Computed values

Crystal & Space group & Case & Functional & Onset of the high-absorption region (α ≥ 10/μm) [eV] & Reflectance (589 nm) [%] & Index of refraction n for 589 nm light & Extinction coefficient k at 589 nm & Index of refraction n for 193 nm light & Extinction coefficient k at 193 nm & lab value \\
\hline
CaO$_3$P & R$\bar{3}$ & - & Hartree-Fock & 10.97 & 7.853 & 1.779 & 0.000 & 1.880 & 0.000 & - \\
CaIrO3-type magnesium metagermanate & - & (100)-plane biaxial strain: +2% & DFT (PBEsol) & 4.227 & 12.69 & 2.106 & 0.000 & 2.342 & 0.462 & unstrained MgGeO3 (phase not stated): refractive index 1.759 (at 589 nm, greatest principal value) \\